DFT results

HISS predicts that C occupying one Si site near the interface between (1-100)-oriented 4H-SiC and its SiO2 overlayer (1.3 Å into 4H-SiC from interface 2, site bonded to 3 C + 1 O) (remark: one site in one model; one charge is only metastable; the same calculation in HSE06 missed its lab check) has a transition level above valence band of 4H-SiC (0/-1) of 4.36 eV, a transition level above valence band of 4H-SiC (0/-2) of 4.22 eV and a transition level above valence band of 4H-SiC (-1/-2) of 4.07 eV.